rhombohedral YGaH₆ (R-3m) ((0001) biaxial strain, ε = -1%) was studied in HISS (remark: without LO-TO splitting), where its top zone-centre optical mode equals 1752 1/cm.

hexagonal Zr₅CN₄ (P-6m2) (using the Nb₅CN₄ cell parameters) was studied in r2SCAN, where its resistivity ρ at 300 K equals 39.4 μΩ cm.

Within LDA, YSc2InN4 (P4/mmm) (+1% biaxial strain in the (001) plane) is found to have a strain-induced change in total energy of 2.947 meV/atom and a half-trace of the in-plane stress tensor (compression negative) of 3.990 GPa.

hexagonal SrLiAs (P6₃/mmc) was studied in HSE06, where its C13 equals 21.40 GPa, its C33 equals 67.80 GPa, its C44 equals 36.17 GPa, its Voigt-Reuss-Hill Poisson ratio ν_VRH equals 0.171, its longitudinal wave speed cL in a polycrystal equals 4.784 km s⁻¹ and its transverse elastic wave velocity in the polycrystal equals 3.013 km s⁻¹.

Within rSCAN, Nb2MoZn (P4/mmm) (remark: doubtful) is found to have a mean magnitude of the group velocity on the Fermi surface of 4.104 10⁵ m/s.

monoclinic CaAuInGa (C2/m) (under 4.5 GPa pressure) was studied in PBEsol (remark: without LO-TO splitting), where its top zone-centre optical mode equals 224 1/cm.

Within LDA, trigonal SrSnSO₆ (P312) is found to have a hole eff. mass (directional harmonic avg.) of 4.263 m₀.

ScPt2Cd (I-4m2) was studied in BEEF-vdW, where its cell volume per atom equals 17.8 Å³/atom.